Simulation summary

DFT-HSE06 gives interstitial hydrogen in amorphous indium gallium zinc oxide (In:Ga:Zn = 5:1:6) (sample #7, 162 atoms) (remark: a learned potential made the glass; the activation energy is too high, to judge by measurements) a migration energy for long-range transport measured from the global-minimum site, charge state +1 of 1.22 eV.
transition-state theory on ωB97M(2)//PBE0-D3(BJ) predicts that the gas-phase reaction TeH(iBu) → Te + isobutane (remark: not checked against measurements; the products need a change of spin) has a common logarithm of the unimolecular rate coefficient in the high-pressure limit (s⁻¹), 200 °C of -4.8, a common logarithm of the unimolecular rate coefficient in the high-pressure limit (s⁻¹), 300 °C of -1.7 and a common logarithm of the unimolecular rate coefficient in the high-pressure limit (s⁻¹), 400 °C of 0.5.
ωB97M-V//ωB97X-D3(BJ) predicts that the gas-phase dissociation IrMe(CO)2⁺ → IrMe(CO) + CO⁺ (remark: not checked against measurements) has a ΔE of dissociation at 0 K of 8.29 eV.
DFT-HSE06 predicts that interstitial Ge in diamond cubic Si [Fd-3m] (charge +1, spin 1/2, about C3v symmetry, nucleus: Ge with 7 Si at 2.46 to 2.71 Å, part of the defect and with the most spin) (remark: this charge is never the stable one; probably depends on the cell's size; the isotropic part lacks core polarization) has an a_iso(⁷³Ge) of -4.50 MHz and a b(⁷³Ge) (hyperfine tensor with A∥ = a + 2b) of -10.8 MHz.
optB88-vdW//PBE0-D3(BJ) predicts that the gas-phase reaction Co2(CO)8 → Co2(CO)7 + CO (remark: not checked against measurements; a ground state's spin is unsure) has a heat of reaction, ΔH, at 298 K of 156.3 kJ mol⁻¹.
optB86b-vdW predicts that a rhombohedral-stacked MoSe2 bilayer in the AbA BcB configuration (biaxial strain ε = +4%, site order: bottom to top, uppercase = anion) (remark: not checked against measurements) has an absolute VBM position (referenced to the vacuum above) of -5.139 eV and a conduction band edge E_c relative to the vacuum level on the upper side of -4.575 eV.
DFT-r2SCAN gives TaN (tantalum nitride) [P-6m2] (WC structure, uniaxial tensile stress along [0001] superimposed on a constant 8 GPa hydrostatic pressure, stress and strain measured from the pressurized state) (remark: past the first instability in r2SCAN) a transverse strain along [2-1-10] at 17.5% tensile strain of -2.0 %, a transverse strain along [2-1-10] at 20% tensile strain of -2.1 %, a transverse strain along [2-1-10] at 22.5% tensile strain of -2.2 %, a transverse strain along [2-1-10] at 25% tensile strain of -2.2 %, a transverse strain along [2-1-10] at 27.5% tensile strain of -2.3 % and a transverse strain along [2-1-10] at 30% tensile strain of -2.3 %.
ωB97M-V/SMD//B3LYP-D4 with 12 explicit outer waters plus a DLPNO-CCSD(T) correction found without them gives the formation of [ZrF(OH)3(H2O)2] and H2O from [Zr(OH)4(H2O)2] and HF in aqueous solution (remark: not checked against measurements, and ωB97M-V/SMD's mean absolute error on binding constants is 1.8 log units) a logarithm of the equilibrium constant (log_10 K) at 25 °C of 6.4.
optB88-vdW//rev-vdW-DF2 gives c-[C(CHC)CH(O)CHCHCHCH]* + O* → c-[C(CHC)CH(O)CCHCHCH]* + OH* on Ru(10-15) (remark: not checked against measurements) a reaction energy E_rxn, non-interacting separate adsorbates of 0.90 eV.
DD-PBE0 on HSE06 geometries gives a gallium–oxygen divacancy in monoclinic Ga2O3 (charge 0, spin 1/2, on the Ga site with 4 O at a mean 1.84 Å and the O site with 3 Ga at a mean 1.91 Å, about Cs symmetry, nucleus: Ga with 4 O at 1.81 to 1.89 Å, 3.29 Å from the atom with the most spin, mean of 2 alike) (remark: the isotropic part lacks core polarization) a ⁶⁹Ga isotropic hyperfine coupling of -2.41 MHz and a b(⁶⁹Ga) (axial hf term, A∥ = a + 2b) of 0.43 MHz.
r2SCAN + Boltzmann transport with a constant mean free path gives Hf5Si3 [P63/mcm] (r2SCAN structure) (remark: not checked against measurements) a transverse orbital magnetoresistance Δρ/ρ at Bλ = 100 T nm (averaged over three axes) of 2.3 %, a transverse orbital magnetoresistance Δρ/ρ at Bλ = 1000 T nm (averaged over three axes) of 42 %, a longitudinal orbital magnetoresistance Δρ/ρ at Bℓ = 100 T nm, averaged over three axes of 1.0 % and a longitudinal orbital magnetoresistance Δρ/ρ at Bℓ = 1000 T nm, averaged over three axes of 14 %.
rev-vdW-DF2 predicts that MoH2_ads on molybdenum (111) (remark: this method missed its lab check) has an energy of formation from Mo(s) and H2(g) of -1.12 eV.
harmonic transition-state theory on RPBE//rev-vdW-DF2 predicts that the reaction Ni(Me-amd)2* + H* → Ni(Me-amd)* + HMe-amd* on Al/Ni-terminated NiAl(110) (HMe-amd: N,N'-dimethylacetamidine, Me-amd: N,N'-dimethylacetamidinate) (remark: the saddle is only one stage's, and another may be higher; DFT didn't follow the whole path) has a base-10 logarithm of the per-site forward rate constant in s⁻¹ at 200 °C and unit coverages of -2.2, a base-10 logarithm of the per-site forward rate constant in s⁻¹ at 300 °C and unit coverages of 0.4, a base-10 logarithm of the per-site forward rate constant in s⁻¹ at 400 °C and unit coverages of 2.1 and a log10 of the reverse rate constant in s⁻¹ at 300 °C, per site at unit coverages of 4.4.
r2SCAN+rVV10 on r2SCAN geometries gives an extra Zn atom in amorphous Al2SiO5 (mean over cells' lowest sites) (remark: not checked against measurements; a learned potential made the glass) a (2+/0) level relative to the valence band maximum of 2.77 eV.
optB88-vdW//r2SCAN+rVV10 gives (1-ethyl-1,4-cyclohexadiene)(ethylbenzene)ruthenium adsorbed on a full inhibitor layer of butylphosphonic acid (bound by BuPO3H2 → PC4H10O3* + ½ H2; 5.6 per nm²), less one molecule per cell, on bare TiN(100) (1.78 nm² cell) (remark: not checked against measurements; its electronic state is in doubt) an adsorption energy of the intact molecule, negative when bound of -0.78 eV.
r2SCAN+rVV10 gives a single Mn adatom on bare monoclinic HfO2(-111) (unreacted with the surface) (remark: this method missed its lab check; rests on an intact structure that is metastable against reacting with the surface) an adsorption energy relative to the isolated gas-phase atom (positive = exothermic) of 1.52 eV.
ωB97M-V/SMD//B3LYP-D4 gives transition state 2 of the aqueous-phase Ga(OH)2(H2O)-PH2 + HF reaction (Ga–P scission, cluster model of GaP) (no further explicit waters, etchant at 1 mol/L, a path on which the metal first binds the new group; at this point: 2 H transfers) a WBI(Ga–P_leaving) of 0.77, an IAO partial charge of the central Ga of 1.21 e and an IAO charge on the leaving P of -0.03 e.
DFT-r2SCAN gives t-phase (P42/nmc) HfO2 with Gd and Ce dopants on 12.5% and 6.25% of the cation sites and compensating vacancies on 3.12% of the O sublattice (σ = 0, single SQS configuration, Hf26Gd4Ce2O62) (remark: the same calculation in r2SCAN+rVV10 missed its lab check; the polar phase is strongly distorted; the tetragonal cell is distorted, and is tetragonal only on average) an E − E_Pca2_1 of -11.2 meV per formula unit.
harmonic transition-state theory on RPBE//rev-vdW-DF2 gives the elementary step SiI2OH* + * → SiI2* + OH* on tetragonal WSi2(112) with Si termination (remark: no saddle, as the path falls straight to the products) a log10 of the forward rate coefficient in s⁻¹ at 200 °C of 11.5, a log10 of the forward rate coefficient in s⁻¹ at 300 °C of 11.6 and a log10 of the forward rate coefficient in s⁻¹ at 400 °C of 11.7.
LAK on r2SCAN geometries predicts that an O atom (of a hydroxyl; neighbours Ga at 1.96 Å (which has 5 O), In at 2.09 Å (6 O); H at 1.008 Å; 1.01 Å from the defect) at interstitial H (charge +1; as a hydroxyl; nearest metals Ga at 2.5 Å, Ga at 2.7 Å, In at 2.7 Å, In at 2.7 Å and Ga at 2.8 Å) in amorphous InGaO_x (In/Ga = 1/1) (remark: such values missed their lab check; a learned potential made the glass; the sign means little, as η is near 1) has a NQCC C_Q for ¹⁷O of -4.77 MHz and a η (EFG) of 0.90.
LAK + a wind-force scattering model predicts that the exchange of a solute Zr atom with a neighboring W vacancy in W [Im-3m] (2.74 Å hop along (0.5, 0.5, 0.5) in fractional coordinates) (remark: the same calculation in r2SCAN missed its lab check; its sign is often wrong in transition metals) has a wind effective valence times resistivity, K, with the current parallel to the atomic jump (negative sign for a wind force along the electron flow) of 26 μΩ cm.
scalar-relativistic Hartree-Fock predicts that the Tc + I system (two neutral atoms in free space) (lowest-energy state found, classical scattering from the repulsive branch, as a function of c.m. collision energy) (remark: not checked against measurements) has a cross section for momentum transfer at an energy of 100 eV of 5.73 Å², a cross section for momentum transfer at an energy of 300 eV of 3.61 Å², a cross section for momentum transfer at an energy of 1000 eV of 1.96 Å² and a cross section for momentum transfer at an energy of 3000 eV of 1.06 Å².
DFT-r2SCAN gives an In atom (bonded to 6 O; to 5 O without the defect; 3.50 Å from the defect) at an O vacancy holding one H (charge +1; as H on metal; the missing O was bonded to 4 In; nearest metals In at 2.0 Å, In at 2.1 Å, In at 2.2 Å, In at 2.8 Å and In at 3.7 Å) in amorphous mixed oxide of indium, gallium and zinc in the atomic proportions 4:1:1 (remark: not checked against measurements; a learned potential made the glass; without the cell's charged background, about 0.2 eV higher per unit of positive charge; with the core hole its sign may differ) an initial-state ΔBE(In 1s) vs. the In mean in the defect-free film of 0.11 eV and an initial-state In 1s core-level binding energy shift relative to the same atom in the defect-free structure of 0.39 eV.
r2SCAN with HSE06 band edges predicts that Ni on Al's site in GaAl7N8 [Cm] (an ordered alloy, on the 2a site with 4 N neighbours at a mean 1.90 Å, in the growth that favours it most, with chemical potentials relative to the elements of -0.66 eV for Ni and -2.23 eV for Al) (remark: an unsure finite-size correction; not checked against measurements) has a defect formation energy at the valence band maximum (q = -3) of 16.56 eV.
r2SCAN + SOC predicts that ZrPd2 [I4/mmm] (r2SCAN structure) (remark: the lattice has imaginary phonons at 295 K in one or more functionals) has an average Fermi velocity of 5.18 ×10⁵ m/s.
ωB97M-V/SMD//B3LYP-D4 predicts that Si-Si bond cleavage in SiH2(OH)-Si(SiH3)3 (a cluster model of silicon) by HF in aqueous solution (explicit solvation by 3 further H2O, 1 mol dm⁻³ etchant, by an associative mechanism) (remark: this method missed its lab check) has a gas-phase electronic component of the free-energy barrier at 25 °C of 8.8 kJ mol⁻¹, a ΔΔG‡_solv (continuum model, 25 °C) of -19.1 kJ mol⁻¹, a zero-point vibrational energy (ZPVE) contribution to the Gibbs energy of activation at 25 °C of 6.0 kJ mol⁻¹, a finite-temperature enthalpy correction to the Gibbs free energy barrier (without ZPVE) at 25 °C of -3.3 kJ mol⁻¹ and an activation entropy term −TΔS‡ at 25 °C of 60.2 kJ mol⁻¹.
transition-state theory on rev-vdW-DF2//r2SCAN+rVV10 predicts that the reaction [C6H5N]H* + MoO2Cl2 → [C6H5N]MoO2Cl* + HCl at a full inhibitor layer of aniline (bound by aniline + OH* → C6H6N* + H2O; 4.5 per nm²), less one molecule per cell, on OH-terminated amorphous Al2O3 (7.2 OH nm⁻²) (in-plane cell area 1.11 nm², pressure of the gas 10 Pa) (remark: not checked against measurements; one patch of a glass that a learned potential made; the slab has a lower form; with estimated vibrations) has a common logarithm of the net per-site reaction rate in s⁻¹ at 250 °C, competition from other reactions ignored of -3.5, a common logarithm of the net per-site reaction rate in s⁻¹ at 400 °C, competition from other reactions ignored of -3.0 and a common logarithm of the net per-site reaction rate in s⁻¹ at 550 °C, competition from other reactions ignored of -2.6.
DD-RSH-CAM gives interstitial Zn in rutile TiO2 [P42/mnm] (remark: a lower state may be missing; a further charge may be stable; this method missed its lab check) a most positive stable charge of 2 e and a lowest stable charge state of 0.00 e.
r2SCAN+rVV10 predicts that one Cu atom on free-standing monolayer 1H-MoSe2 with O in place of one Se of the upper face (remark: this method missed its lab check) has an E_b at the lowest-energy site, relative to the free atom (positive = bound) of 1.63 eV, a most favorable site energy measured from bulk copper of 2.50 eV and a most favorable site energy, adatom on the perfect sheet as reference of -0.01 eV.
r2SCAN+rVV10 gives the reaction H(g) + F* → HF(g) (abstraction by a radical) at a surface Si atom on 4H-SiC (0001) surface with the remaining sites H-covered (next to an H-covered Si atom, in-plane cell area 0.98 nm²) a change in activation energy on including ZPE, with the adsorbed state as the initial state of 0.01 eV, a zero-point energy correction to the transition-state energy relative to the separated reactants of 0.03 eV, a ΔZPE_ads before reaction of 0.02 eV and a ZPE(separated products) − ZPE(separated reactants) of 0.16 eV.
DFT-r2SCAN gives V_O with added H near the a-Al2O3/a-InGa3Zn2O8 interface (0.4 Å deep in a-Al2O3, measured from interface 2) (remark: one site in one model; includes a wider rearrangement of the stack; a lower structure may be missing; the passivant doesn't stay bonded at the defect; not checked against measurements) an energy required to remove the H atom to a free atom, with the Fermi level at the VBM of amorphous InGa3Zn2O8 of 4.38 eV, a binding energy E_b referenced to an isolated H atom, positive for a bound state, for the Fermi level at the middle of the amorphous InGa3Zn2O8 band gap of 3.52 eV and a H binding energy with E_F at the conduction band edge of a-InGa3Zn2O8 (free-atom reference, positive = bound) of 2.67 eV.
HISS predicts that an O vacancy with added H and F near the interface of amorphous Al2O3 on amorphous InGaZnO4 (6.4 Å deep in a-InGaZnO4, measured from interface 1) (remark: one site in one model; shallow levels aren't counted) has an equilibrium charge state over the entire bandgap of amorphous InGaZnO4 of 2 e.